- HfNiSi2 (space group P4/mmm): PET-OMat-S (machine-learned potential) frequency of the lowest Γ-point optical mode (negative values denote imaginary frequencies) -84.62 cm^-1